DFT results

| Crystal | Symmetry | Case | Method | Remark | Electron work function [eV] |
|---|---|---|---|---|---|
| CaCo2B2N | I4/mmm | (100) surface, 6.9 Å film | DFT-HSE06 | doubtful | 3.75 |
| HfTi2Ge2 | P4/mbm | (100) surface, 10.4 Å film | r2SCAN+SOC | - | 3.97 |